Compound; Symmetry; Method; Result; measured
CoHf4Pt; I422, tetragonal; r2SCAN; "theoretical density 14.12 g cm⁻³; decomposition energy ΔEd (compound minus competing phases) 70 meV atom⁻¹; E_coh 6.47 eV per atom; density of states at the Fermi level 0.75 per eV per atom"; -
Ac2CaGe2; P4/mbm, tetragonal; r2SCAN+rVV10; "theoretical density 6.98 g cm⁻³; decomposition energy ΔEd (compound minus competing phases) -14 meV atom⁻¹; E_coh 4.45 eV per atom; density of states at the Fermi level 0.25 per eV per atom"; -
AsP2Sr3; P-62m, hexagonal; r2SCAN+rVV10; "theoretical density 3.82 g cm⁻³; decomposition energy ΔEd (compound minus competing phases) 9 meV atom⁻¹; E_coh 3.93 eV per atom"; -
Ho2Zn; I4/mmm, tetragonal; vdW-DF3-opt2; "theoretical density 8.98 g cm⁻³; decomposition energy ΔEd (compound minus competing phases) 26 meV atom⁻¹; density of states at the Fermi level 1.45 per eV per atom"; -
A15 IrTi3; -; r2SCAN; "theoretical density 8.90 g cm⁻³; decomposition energy ΔEd (compound minus competing phases) -29 meV atom⁻¹; E_coh 5.91 eV per atom; density of states at the Fermi level 0.94 per eV per atom"; -
C2CdK2O6; R-3m, rhombohedral; optB86b-vdW; "theoretical density 3.52 g cm⁻³; decomposition energy ΔEd (compound minus competing phases) 6 meV atom⁻¹"; -
AgCd2InS4; Pmn21; r2SCAN+rVV10; "theoretical density 4.85 g cm⁻³; decomposition energy ΔEd (compound minus competing phases) 4 meV atom⁻¹; E_coh 3.27 eV per atom"; -
K2PdF5; P4/mmm; r2SCAN; "theoretical density 3.27 g cm⁻³; decomposition energy ΔEd (compound minus competing phases) 25 meV atom⁻¹"; -
Heusler AlPd2Sc; -; r2SCAN; "theoretical density 7.41 g cm⁻³; decomposition energy ΔEd (compound minus competing phases) -34 meV atom⁻¹; E_coh 4.92 eV per atom; density of states at the Fermi level 0.46 per eV per atom"; -
GaO5ScSr2; Ima2, orthorhombic; r2SCAN+rVV10; "theoretical density 4.86 g cm⁻³; decomposition energy ΔEd (compound minus competing phases) -27 meV atom⁻¹; E_coh 5.95 eV per atom"; -
M'-LuTaO4; P2/c; r2SCAN; "theoretical density 9.77 g cm⁻³; decomposition energy ΔEd (compound minus competing phases) -64 meV atom⁻¹; E_coh 7.47 eV per atom"; LuTaO4 (phase not stated): density = 9.75 g/cm³
pyrochlore Lu2O7Ru2; -; r2SCAN; "theoretical density 8.69 g cm⁻³; decomposition energy ΔEd (compound minus competing phases) -16 meV atom⁻¹; E_coh 6.16 eV per atom"; -
GeTe3Y4; Cmmm, orthorhombic; r2SCAN; "theoretical density 5.89 g cm⁻³; decomposition energy ΔEd (compound minus competing phases) 4 meV atom⁻¹; E_coh 4.92 eV per atom; density of states at the Fermi level 0.38 per eV per atom"; -
Na6Sn2Zn; C2/m, monoclinic; r2SCAN; "theoretical density 2.92 g cm⁻³; decomposition energy ΔEd (compound minus competing phases) -7 meV atom⁻¹; E_coh 1.83 eV per atom"; -
BiSb3O9; P21/m; r2SCAN+rVV10; "theoretical density 7.29 g cm⁻³; decomposition energy ΔEd (compound minus competing phases) 8 meV atom⁻¹; E_coh 4.34 eV per atom"; -
IrSb; P6_3/mmc, hexagonal; PBEsol; "theoretical density 13.51 g cm⁻³; decomposition energy ΔEd (compound minus competing phases) 110 meV atom⁻¹; density of states at the Fermi level 0.49 per eV per atom"; -
Ba2HfO6Ti; P4/mmm, tetragonal; r2SCAN; "theoretical density 7.27 g cm⁻³; decomposition energy ΔEd (compound minus competing phases) 13 meV atom⁻¹; E_coh 6.73 eV per atom"; -
Zr6Co2N; P21/c; r2SCAN; "theoretical density 6.94 g cm⁻³; decomposition energy ΔEd (compound minus competing phases) 39 meV atom⁻¹; E_coh 5.94 eV per atom; density of states at the Fermi level 0.75 per eV per atom"; -
FeCrTeO6; P42nm; r2SCAN+U; "theoretical density 5.76 g cm⁻³; decomposition energy ΔEd (compound minus competing phases) 2 meV atom⁻¹"; -
NaCa2OsO6; P21/c; r2SCAN; "theoretical density 5.22 g cm⁻³; decomposition energy ΔEd (compound minus competing phases) -21 meV atom⁻¹; E_coh 5.22 eV per atom; density of states at the Fermi level 0.16 per eV per atom"; -
rock salt NV; -; r2SCAN; "theoretical density 6.05 g cm⁻³; decomposition energy ΔEd (compound minus competing phases) 132 meV atom⁻¹; E_coh 5.95 eV per atom; density of states at the Fermi level 0.80 per eV per atom"; density = 6.1 g/cm³ (given as specific gravity), cohesive energy = 6.24 eV per atom (NaCl type)
Dy2Se2S; Pnma; r2SCAN+rVV10; "theoretical density 7.38 g cm⁻³; decomposition energy ΔEd (compound minus competing phases) 13 meV atom⁻¹"; -
As5Ba2Pd6; I4/mmm, tetragonal; r2SCAN; "theoretical density 7.77 g cm⁻³; decomposition energy ΔEd (compound minus competing phases) 55 meV atom⁻¹; E_coh 4.01 eV per atom; density of states at the Fermi level 0.59 per eV per atom"; -
Mo7Nb; P4/mmm, tetragonal; r2SCAN; "theoretical density 9.98 g cm⁻³; decomposition energy ΔEd (compound minus competing phases) -1 meV atom⁻¹; E_coh 5.76 eV per atom; density of states at the Fermi level 0.44 per eV per atom"; -